Computed values

At the AM05 level, ordered Cs$_{0.75}$Rb$_{0.25}$Br$_{0.75}$I$_{0.25}$ [Amm2] shows an excess enthalpy over a mechanical mixture of Cmmm Rb$_{4}$Br$_{3}$I and Cmmm Cs$_{4}$Br$_{3}$I of 1.623 meV/atom.